Computed values

Within HSE06, CaZnGa2Al [I-4m2, No. 119] (remark: without LO-TO splitting) is found to have a highest optical phonon frequency at Γ of 273 1/cm.
LiCd2GaS4 [I-42m, No. 121] (under biaxial strain of -1.5% in the (001) plane) was studied in HSE06, where its lowest zone-center optical phonon frequency (negative if imaginary) equals 69.28 1/cm.
Within SCAN+rVV10, Al2Se5 [I4/m, No. 87] is found to have an E_f of -0.66 eV atom⁻¹.
Within BLYP, LaYO4 [Cm] (remark: doubtful) is found to have a harmonic average of the effective mass of holes over crystal directions of 1.755 m_e.
Within PBEsol, Na2Li2ZrO4 [C2/m] is found to have a lowest zone-center optical phonon frequency (negative if imaginary) of 147.2 1/cm, an ε_∞ (isotropic average) of 3.312 and a directionally averaged long-wavelength refractive index of 1.820.
CsNaZn2P2 [P-3m1, No. 164] was studied in r2SCAN, where its E_f equals -0.54 eV atom⁻¹.
Within BEEF-vdW, SrCa3Ag [Pm-3m, No. 221] is found to have a B_0 of 19 GPa.
Within OFR2, Si2N2O [Cmc21] (-0.8% biaxial strain in the (100) plane) is found to have a calculated bandgap energy of 5.08 eV.
InGaO3 [R3c, No. 161] (under biaxial strain of +1.5% in the (0001) plane) was studied in PBE0, where its calculated smallest direct gap equals 4.022 eV. Experiment gives unstrained InGaO3 (β-Ga2O3 type, C2/m) a band gap of 3.3 eV (approximate).
CoPt4Ni [P4/mmm, No. 123] (+1.5% uniaxial strain parallel to [100]) was studied in r2SCAN, where its magnetization M equals 0.73 μ_B/atom.
HfSi [Cmcm] was studied in PBEsol, where its electronic density of states near the Fermi level (within about 0.2 eV) equals 0.256 states/eV per atom, its avg. Fermi velocity v_F equals 5.388 10⁵ m/s, its arithmetic mean of the Voigt and Reuss shear moduli equals 98.69 GPa, its Hill-averaged Young's modulus equals 246.3 GPa, its Poisson's ratio (Hill) equals 0.248 and its polycrystalline longitudinal sound velocity equals 5.344 km s⁻¹.
TiSiC2 [R3m, No. 160] was studied in PBEsol (remark: doubtful), where its electron effective mass m* equals 0.77 m_e.
ScBi3Se4Te2 [Cm] was studied in MACE-MPA-0+D3(BJ) (machine-learned potential), where its E_f equals -0.64 eV atom⁻¹.
ZrCoZn [Cmcm, No. 63] was studied in HSE06, where its electronic density of states near the Fermi level (within about 0.2 eV) equals 0.413 states/eV per atom, its arithmetic mean of the Voigt and Reuss shear moduli equals 66.66 GPa, its Hill-averaged Young's modulus equals 174.0 GPa, its Poisson's ratio (Hill) equals 0.305, its polycrystalline longitudinal sound velocity equals 5.498 km s⁻¹ and its shear sound speed (polycrystalline) equals 2.912 km s⁻¹.
Mg2ZnO3 [Cc, No. 9] (under biaxial strain of +1.2% in the (001) plane) was studied in r2SCAN, where its calculated smallest direct gap equals 2.922 eV.
YAlGe [P-6m2] was studied in LDA, where its E_f equals -0.69 eV atom⁻¹.
Zr2O [P-3m1, No. 164] was studied in r2SCAN, where its elastic tensor component C13 equals 113.7 GPa, its elastic tensor component C33 equals 292.0 GPa, its elastic tensor component C44 equals 99.03 GPa, its Poisson's ratio (Hill) equals 0.262, its polycrystalline longitudinal sound velocity equals 6.651 km s⁻¹ and its shear sound speed (polycrystalline) equals 3.775 km s⁻¹.
Within PBEsol, WNi2Au [P4/mmm, No. 123] is found to have an electronic density of states near the Fermi level (within about 0.2 eV) of 0.602 states/eV per atom, an avg. Fermi velocity v_F of 4.329 10⁵ m/s, an arithmetic mean of the Voigt and Reuss shear moduli of 81.68 GPa, a Hill-averaged Young's modulus of 219.2 GPa, an elastic tensor component C11 of 386.8 GPa and an elastic tensor component C12 of 147.6 GPa.
Within PET-OMAD-S (machine-learned potential), Ga4AsBi3 [I-42m, No. 121] is found to have an E_f of -0.01 eV atom⁻¹.
Ba2HfO4 [I4/mmm] was studied in rMGGAC, where its calculated smallest direct gap equals 4.221 eV.
GaSnSb [P-3m1, No. 164] was studied in r2SCAN, where its lowest zone-center optical phonon frequency (negative if imaginary) equals 32.34 1/cm.
SrAs3 [C2/m, No. 12] (constrained to the BaAs3 lattice) was studied in PBEsol, where its electronic density of states near the Fermi level (within about 0.2 eV) equals 0.135 states/eV per atom.
Within HSE06, AlB4Sb5 [R3m, No. 160] is found to have an E_f of 0.31 eV atom⁻¹.
MgCd4S2Se3 [Imm2, No. 44] ((001) in-plane biaxial strain of +3%, no out-of-plane cell relaxation) was studied in PBEsol, where its E_strain equals 16.08 meV atom⁻¹ and its mean in-plane stress (negative in compression) equals 3.070 GPa.
Within BEEF-vdW, Ag2HgSnS2Se2 [Fmm2, No. 42] ((001) in-plane biaxial strain of +2.4%, no out-of-plane cell relaxation) is found to have a calculated bandgap energy of 0.00 eV.
InAl3N4 [Amm2] (-2.4% uniaxial strain along [100]) was studied in PBEsol on HSE06 bands with spin–orbit coupling, where its spherically averaged electron mobility μ_n (300 K) equals 975.3 cm²/Vs, its electron mobility parallel to the applied stress at room temperature equals 827.1 cm²/Vs, its mean transverse electron mobility (⊥ to the loading axis, 300 K) equals 1049 cm²/Vs, its p-type carrier mobility at room temperature (orientational average) equals 73.83 cm²/Vs, its hole mobility along the stress direction at room temperature equals 170.0 cm²/Vs and its mean hole mobility transverse to the applied stress at room temperature equals 25.73 cm²/Vs.
Zr2TiS5Se [Cm, No. 8] was studied in vdW-DF-cx (remark: doubtful), where its electron effective mass m* equals 0.62 m_e.
Within PBEsol, NaKSe [F-43m, No. 216] is found to have a lowest zone-center optical phonon frequency (negative if imaginary) of 124.9 1/cm.
InPO4 [F-43m, No. 216] was studied in vdW-DF2, where its Poisson's ratio (Hill) equals 0.477, its polycrystalline longitudinal sound velocity equals 5.931 km s⁻¹, its shear sound speed (polycrystalline) equals 1.251 km s⁻¹ and its elastic-constant Debye temperature T_D equals 147.3 K.
K2Ba2BiSb [P-4m2, No. 115] was studied in DSH, where its calculated bandgap energy equals 1.88 eV.
Within HISS, HfP2 [P6/mmm, No. 191] is found to have an electronic density of states near the Fermi level (within about 0.2 eV) of 0.458 states/eV per atom and an avg. Fermi velocity v_F of 9.548 10⁵ m/s.
Fe5Al3 [Im-3m, No. 229] was studied in HSE06, where its lowest zone-center optical phonon frequency (negative if imaginary) equals -45.18 1/cm.